Calculated properties

crystal  space group  method  result
LuZn3GaO6  R3m  HSE06 hybrid DFT  net moment 0.00 μB/atom
U-Ni-Ga compound UNiGa5  P4/mmm, tetragonal  r2SCAN meta-GGA  shear modulus 65 GPa; Young's modulus 161 GPa